DFT results

crystal, symmetry, functional, result
Ba₃FeO₉Ta₂, P3̄m1, r2SCAN+U, spin polarisation of a current along its best direction 0.0 %; largest altermagnetic splitting 0.00 eV; mean altermagnetic splitting 0.000 eV
Ca₂FeLiN₂, P4₂/mnm, DFT (r2SCAN), spin polarisation of a current along its best direction 0.0 %; largest altermagnetic splitting 0.00 eV; mean altermagnetic splitting 0.000 eV; lead of the best altermagnetic order over the best other -2.4 meV per magnetic atom
Fe2GeO4, Fd-3m, DFT (r2SCAN), spin polarisation of a current along its best direction 0.0 %; largest altermagnetic splitting 0.00 eV; mean altermagnetic splitting 0.000 eV; lead of the best altermagnetic order over the best other -36.9 meV per magnetic atom
MgMo₂O₄, Fd3̄m, r2SCAN+U, spin polarisation of a current along its best direction 0.0 %; largest altermagnetic splitting 0.00 eV; mean altermagnetic splitting 0.000 eV; lead of the best altermagnetic order over the best other -2.8 meV per magnetic atom
FeLiO₃, R3c, r2SCAN+U, spin polarisation of a current along its best direction 0.0 %; largest altermagnetic splitting 0.00 eV; mean altermagnetic splitting 0.000 eV; lead of the best altermagnetic order over the best other -28.0 meV per magnetic atom
KCuO2, Cmcm, DFT (r2SCAN), spin polarisation of a current along its best direction 0.0 %; largest altermagnetic splitting 0.00 eV; mean altermagnetic splitting 0.000 eV
RbCuCl3, C2/c, DFT (r2SCAN), spin polarisation of a current along its best direction 0.0 %; largest altermagnetic splitting 0.00 eV; mean altermagnetic splitting 0.000 eV; lead of the best altermagnetic order over the best other -11.2 meV per magnetic atom
Cr₂Se₃V, P6₃/mcm, DFT (r2SCAN), spin polarisation of a current along its best direction 0.0 %; largest altermagnetic splitting 0.31 eV; mean altermagnetic splitting 0.033 eV; lead of the best altermagnetic order over the best other 12.2 meV per magnetic atom
F₂LiO₂Os, Pnc2, DFT (r2SCAN), spin polarisation of a current along its best direction 0.0 %; largest altermagnetic splitting 0.00 eV; mean altermagnetic splitting 0.000 eV; lead of the best altermagnetic order over the best other -0.2 meV per magnetic atom
LaMnO3, Pnma, r2SCAN+U, spin polarisation of a current along its best direction 0.0 %; largest altermagnetic splitting 0.00 eV; mean altermagnetic splitting 0.000 eV; lead of the best altermagnetic order over the best other -92.8 meV per magnetic atom
Cu₂F₆Rb, I4₁/amd, DFT (r2SCAN), spin polarisation of a current along its best direction 97 %; largest altermagnetic splitting 0.55 eV; mean altermagnetic splitting 0.178 eV; lead of the best altermagnetic order over the best other 9.2 meV per magnetic atom
Fe₂Ga₁₁Lu₂, I4/mmm, DFT (r2SCAN), spin polarisation of a current along its best direction 9 %; largest altermagnetic splitting 0.65 eV; mean altermagnetic splitting 0.164 eV; lead of the best altermagnetic order over the best other 8.1 meV per magnetic atom
CuF₂, Pca2₁, r2SCAN+rVV10, spin polarisation of a current along its best direction 0.0 %; largest altermagnetic splitting 0.00 eV; mean altermagnetic splitting 0.000 eV; lead of the best altermagnetic order over the best other -4.1 meV per magnetic atom
Br₃F₃Ti₂, Amm2, r2SCAN+rVV10, spin polarisation of a current along its best direction 0.0 %; largest altermagnetic splitting 0.00 eV; mean altermagnetic splitting 0.000 eV; lead of the best altermagnetic order over the best other -14.3 meV per magnetic atom
FFeH₂O₂, P1, DFT (r2SCAN), spin polarisation of a current along its best direction 0.0 %; largest altermagnetic splitting 0.00 eV; mean altermagnetic splitting 0.000 eV; lead of the best altermagnetic order over the best other 0.0 meV per magnetic atom
NiO₆Pr₂Zr, P2₁/c, r2SCAN+U, spin polarisation of a current along its best direction 0.0 %; largest altermagnetic splitting 0.00 eV; mean altermagnetic splitting 0.000 eV; lead of the best altermagnetic order over the best other -3.3 meV per magnetic atom